DFT results

Compound & Symmetry & Theory & Result \\
\hline
orthorhombic La$_{3}$Bi$_{2}$Se & Immm, #71 & r2SCAN+rVV10 & unscreened Drude plasma frequency ħω_p 3.24 eV; lowest bare plasma energy over all polarisations 3.11 eV; lowest volume plasmon energy E$_{p}$ 0.97 eV; width of the transparent window on the high-energy side of the plasmon 0.21 eV; fraction of incident sunlight absorbed by an opaque specimen 64 %; daylight transmittance of a 10 nm film 43 % \\
tetragonal ordered Zr$_{0.5}$Ti$_{1.5}$Ru & P4/mmm, #123 & r²SCAN & minimum Ti–Ru interatomic distance 2.64 angstrom; minimum Zr–Ti interatomic distance 3.00 angstrom \\
tetragonal YBiOSe$_{2}$ & P4/nmm, #129 & r2SCAN+rVV10 shifted to the HSE06 gap & n$_{o}$(589 nm) 4.81; RI at 589 nm (along c) 3.42 \\
trigonal Rb$_{2}$Np(PO$_{4}$)$_{2}$ & P$\bar{3}$, #147 & r2SCAN+U & 3p-projected electron count per P site in the occupied bands 1.0; P 3p-band center vs. VBM (occupied states) -5.37 eV; 2p-projected electron count per O site in the occupied bands 5.0; O 2p-band center vs. VBM (occupied states) -3.11 eV \\
orthorhombic ScRuSn & Cmcm, #63 & r²SCAN & real relative permittivity (n² − k²) at 633 nm 6.7; imaginary relative permittivity (2nk) at 633 nm 21 \\
rhombohedral NaLi$_{6}$SbO$_{6}$ & R$\bar{3}$m, #166 & HSE & computed energy gap 4.68 eV \\
trigonal FeInF$_{6}$ & P$\bar{3}$1c, #163 & r2SCAN+U & 3d-projected electron count per Fe site in the occupied bands 5.5; Fe 3d-band center vs. VBM (occupied states) -4.83 eV; 5s-projected electron count per In site in the occupied bands 0.4; In 5s-band center vs. VBM (occupied states) -4.65 eV; 5p-projected electron count per In site in the occupied bands 0.5; In 5p-band center vs. VBM (occupied states) -2.89 eV \\
YScRh & P21/m & r²SCAN & cell volume per atom 22.6 Å³/atom \\
monoclinic KCl$_{5}$ & Cm, #8 & r2SCAN+rVV10 & m*$_{e}$ (∥ layers) 5.4 m_0; density of states effective mass for electrons 6.2 m_0; effective density of states in the conduction band at 300 K 3.9e+20 cm^-3; gap to the next-higher conduction band 0.33 eV; hole effective mass m$_{p}$* 2.3 m_0; intralayer hole effective mass 1.7 m_0 \\
trigonal FrP$_{3}$O$_{8}$ & P$\bar{3}$, #147 & r²SCAN & electron effective mass m* 0.49 m_0 \\
tetragonal BaSmFe$_{2}$O$_{5}$ & P4/mmm, #123 & r2SCAN+U & bulk-to-shear modulus ratio 1.85; longitudinal acoustic velocity 6.11 km s⁻¹; shear-wave speed c$_{s}$ 3.42 km s⁻¹; mean sound velocity v$_{m}$ 3.81 km s⁻¹; Debye temperature (Θ$_{D}$) 481 K; minimum lattice thermal conductivity 1.3 W m⁻¹ K⁻¹ \\
monoclinic KCr$_{5}$Se$_{8}$ & C2/m, #12 & r²SCAN & 3p-projected electron count per K site in the occupied bands 6.0; K 3p-band center vs. VBM (occupied states) -14.63 eV; 3d-projected electron count per Cr site in the occupied bands 4.7; Cr 3d-band center vs. VBM (occupied states) -2.37 eV; 4p-projected electron count per Se site in the occupied bands 4.7; Se 4p-band center vs. VBM (occupied states) -3.04 eV \\
orthorhombic SrMgAgIn$_{2}$ & Imm2, #44 & r²SCAN & minimum Ag–In interatomic distance 2.75 angstrom; minimum Mg–Ag interatomic distance 2.82 angstrom; minimum Sr–Ag interatomic distance 3.52 angstrom \\
monoclinic Cd(NH$_{3}$)$_{2}$S & C2/c, #15 & r2SCAN+rVV10 & 3p-projected electron count per S site in the occupied bands 5.2; S 3p-band center vs. VBM (occupied states) -1.16 eV \\
monoclinic MgFe$_{3}$Al$_{9}$ & C2/m, #12 & r²SCAN & volume magnetization μ$_{0M}$ 0.29 T; spin polarisation at the Fermi level -26 % \\
rhombohedral Ba$_{3}$WO$_{6}$ & R$\bar{3}$, #148 & r²SCAN & hull distance 66 meV atom⁻¹; atomisation energy per atom 5.99 eV/atom; mass density 6.22 g cm⁻³; E$_{form}$ (SOC) -2.868 eV/atom \\